With hybrid DFT (HSE06), we obtain for Ga on Al's site next to Zn on Al's site in wurtzite AlN (space group P63mc) (charge 0, spin 1/2, about Cs symmetry, nucleus: Al with 4 N at 1.87 to 1.90 Å, 1.9 Å from the atom with the most spin) (remark: the isotropic part lacks core polarization) an isotropic ²⁷Al hyperfine coupling a of -23.1 MHz and an axial ²⁷Al hyperfine coupling b (A∥ = a + 2b) of 0.86 MHz.